Calculated properties

K2CuO2, thin film exposing the (110) face, ca. 11 Å thick, in the ordered crystal's own setting
functional: r²SCAN
VBM depth below vacuum: 3.62 eV

Mo2CoNiSi2 in R3m, (11-20) surface, 7.7 Å film
functional: LDA
DOS within ~0.2 eV of EF: 0.946 states/eV per atom

Ti2N2O in P1, No. 1, neutral vacant N site (Va_N) (site 4 of 6), 30-atom supercell, referenced to the pure elements
functional: r²SCAN
ΔEf: 1.65 eV

SrCa2PdAl3Ge2 in Amm2, No. 38
functional: SG4
formation energy: -0.60 eV atom⁻¹